Calculated properties

Task: estimate the r2SCAN+U result for Zn2FeRh3O8 [R-3m, No. 166].
Answer: u_rms,∥c(Zn, 298 K) 0.075 Å, rms vibrational amplitude of zinc in a direction perpendicular to c at 298 K 0.075 Å, u_rms,∥c(Fe, 298 K) 0.070 Å, rms vibrational amplitude of iron in a direction perpendicular to c at 298 K 0.074 Å, u_rms,∥c(Rh, 298 K) 0.056 Å and rms vibrational amplitude of rhodium in a direction perpendicular to c at 298 K 0.054 Å